First-principles data

Calculations on SiMe3Cl adsorbed on diamond(111), with one H on each top C atom (1.14 intact molecules per nm²) with r²SCAN+rVV10 yield a closest-contact distance between adsorbate Cl and surface H atoms not bonded to each other of 2.98 Å.